Calculated properties

Calculations on tetragonal BaHgBiH [P4/nmm] with mBEEF yield a calculated band gap of 0.00 eV.